{"compound": "OsAgS3", "space_group": "R3c", "method": "PBE", "a [Å]": 6.295, "cell parameter along the c axis [Å]": 15.91}